{"formula": "the aqueous cleavage of the Ti-O bond of Ti(OSiH3)2(OH)-OSiH3 (a cluster model of a silicate of Ti) by HF2⁻", "case": "3 further explicit waters, etchant at 1 mol/L, a path on which the metal first binds the new group", "xc": "ωB97M-V/SMD//B3LYP-D4", "remark": "this method missed its lab check; includes the metal's uptake of water; the metal may hold too few waters; forms with a further bridge, which can be much lower, were left out", "electronic energy of the third intermediate relative to the separated reactants, with the bond whole and a new group other than water on the metal [kJ/mol]": -113.3, "electronic energy of the product complex relative to the isolated reactants [kJ/mol]": -118.7}